| formula | symmetry | theory | electronic permittivity | lowest optical vibration at Γ [cm⁻¹] | highest vibration at Γ, with the longitudinal shift [cm⁻¹] |
|---|---|---|---|---|---|
| Nb₂Sb₂₄O₄₁ | P222 | r2SCAN meta-GGA | 5.53 | -142 | 806 |